{"formula": "thermal ALD of Mo on Mo(110) using Mo(CH₂CHCH₂)₄ and H₂O₂", "case": "doses: 10 Pa for 2 s then 100 Pa for 10 s, with 5 s purges", "xc": "a mean-field microkinetic model on r2SCAN+rVV10//rev-vdW-DF2 (worse than guessing on published processes)", "remark": "this model missed its lab check; the precursor already loosens a ligand as it lands; the model has no sink for the precursor's carbon, so any that stays limits growth; saturation is unsure, as dense layers rebuild the surface; no growth of Mo, with solid MoO2 favoured; that may be false, as this functional puts deposition too far uphill", "net Mo atom uptake per ALD cycle at 100 °C [atoms/nm²]": 0.00, "net Mo atom uptake per ALD cycle at 200 °C [atoms/nm²]": 0.00, "net Mo atom uptake per ALD cycle at 300 °C [atoms/nm²]": 0.00, "net Mo atom uptake per ALD cycle at 400 °C [atoms/nm²]": 0.00}